{"formula": "O1 Zn1", "sg": "P6₃mc", "measured": "O1 Zn1 (wurtzite, P63mc): formation enthalpy -350.5 kJ/mol (298.15 K)", "xc": "WC", "remark": "doubtful: it includes the strain energy of another functional's geometry", "formation energy [eV/atom]": -1.45}